First-principles data

Task: estimate the r2SCAN result for the (11-20) SrGeTeS<sub>6</sub> surface [P312] (6.3 Å thick layer) (remark: doubtful: the cells may differ in a second way, such as a distortion that only some of them made, so their differences needn't come from the stated change).
Answer: E<sub>vac</sub> − E<sub>CBM</sub> 4.57 eV

Task: estimate the LDA result for CuPt-type PtAg.
Answer: DOS within ~0.4 eV of E<sub>F</sub> 0.431 states/eV per atom

Q: What does PET-OMat-S+D3(BJ) (machine-learned potential) give for a 2D sheet of 1T-tin(IV) selenide [P-3m1] (5L)?
A: The cleavage energy E<sub>cl</sub> is 0.40 J/m2.

Task: estimate the LDA result for ordered Cd<sub>0.25</sub>Zn<sub>0.75</sub>O [P3m1].
Answer: unit cell dimension a 3.254 Å and lattice parameter c 10.80 Å

Task: estimate the PET-OMat-S (machine-learned potential) result for Ba<sub>2</sub>InBi [Amm2].
Answer: mean atomic volume 42.4 Å³ per atom

Q: What does HSE06 give for yttrium orthoscandate [R32]?
A: The calculated width of the largest electronic gap close to E<sub>F</sub> is 6.183 eV and the calculated energy gap between occupied and unoccupied states is 6.183 eV.
In the lab, YScO3 (amorphous) shows a band gap of 6.0 eV (film).

Task: estimate the PBE+D3(BJ) result for a 2D sheet of 3R-molybdenum(IV) sulfide (4L).
Answer: electron band mass 0.74 m0

Task: estimate the PBE result for the (010) TiIrSi<sub>2</sub> surface [P2<sub>1</sub>/m] (4.0 Å thick layer).
Answer: DOS within ~0.2 eV of E<sub>F</sub> 0.564 states/eV per atom

Q: What does PBE give for Zr<sub>2</sub>GeSi<sub>3</sub>N<sub>8</sub> [Pm]?
A: The ρ is 4.195 g/cc, the average nearest-neighbour interatomic distance is 1.818 Å, the unit cell dimension a is 7.838 Å, the b is 3.126 Å, the lattice parameter c is 7.962 Å and the angle β between the conventional lattice vectors a and c is 113.7 degrees.

Q: What does LDA give for a neutral phosphorus vacancy defect (site 2 of 5) in Ga<sub>6</sub>P<sub>5</sub>As [P3m1] (calculated in a cell of 36 atoms) (remark: doubtful)?
A: The total magnetization of the cell is 0.000 μ_B and the maximum site-projected spin moment is 0.000 μ_B.

Task: estimate the r2SCAN result for a germanium dopant on a gallium site in GaAlNAs [P3m1] (substituted fraction x = 1/9).
Answer: DOS within ~0.4 eV of E<sub>F</sub> 0.127 states/eV per atom

Task: estimate the PBEsol result for MgScGaO<sub>4</sub> [R3m].
Answer: hole conductivity effective mass (directional harmonic mean) 1.436 m0, isotropic shear modulus μ (Hill approximation) 68.57 GPa, Young's modulus (Voigt–Reuss–Hill average) 181.0 GPa, elastic stiffness constant C<sub>11</sub> 265.8 GPa and elastic stiffness constant C<sub>12</sub> 136.7 GPa

Task: estimate the PBE result for Cu<sub>2</sub>InGaO<sub>4</sub> [Pmma].
Answer: unit cell dimension a 11.60 Å, b 3.177 Å and lattice parameter c 5.536 Å

Task: estimate the PET-MAD-S 1.6 (machine-learned potential) result for the (111) L12 LuGa<sub>3</sub> surface (4.8 Å thick layer).
Answer: surface energy γ 1.08 J/m2

Task: estimate the PBE result for PtNiGeSi [P2<sub>1</sub>].
Answer: unit cell dimension a 4.946 Å, b 4.601 Å, lattice parameter c 5.147 Å, ρ 10.21 g/cc, average nearest-neighbour interatomic distance 2.425 Å and angle β between the conventional lattice vectors a and c 99.95 degrees

Q: What does MACE-MPA-0 (machine-learned potential) give for TiNiGe<sub>2</sub> [Pmn2<sub>1</sub>]?
A: The lowest optical-branch frequency at the BZ center (negative for an imaginary mode) is 49.92 cm^-1.